Simulation summary

GGA-PBEsol predicts that Sr₂HfZrO₆ in P4/mcc, no. 124 has a density of 6.609 g/cm³, a mean distance to the nearest neighbour of 2.174 Å, a lattice constant a of 5.726 Å and a lattice constant c of 8.290 Å. r²SCAN predicts that HfWO5 in Pmm2 (+2% biaxial strain in the (001) plane) has a mean electron effective mass of 0.76 m_e. r²SCAN gives a two-dimensional structure of Bi₂Al₂As₃I₃ (at the lattice parameters of Bi₂Al₂As₃Br₃) a calculated band gap of 1.30 eV. DFT-LDA gives Pb₂SrCl₆ in I4/mmm, no. 139 a mean electron effective mass of 0.77 m_e. MACE-MPA-0 (machine-learned potential) predicts that ScLaAl₂O₆ in P3̄m1, no. 164 has a bulk modulus of 154 GPa. optB88-vdW gives SO6I2 in C2/c a calculated smallest direct gap of 1.988 eV. GGA-PBEsol predicts that Bi3Sb in R3m (+0.5% biaxial strain in the (0001) plane) has a lowest optical phonon at the zone centre (negative if imaginary) of 48.87 cm⁻¹. PBE+D4 predicts that Cd₅ZnS₃Se₃ in P3m1, no. 156 (+1% biaxial strain parallel to (0001)) has a volume of 26.5 Å³/atom.